Calculated properties

When the (010) surface of Ga5Ge in Cmmm (17.9 Å film) is calculated with HISS, the work function φ is 4.4 eV.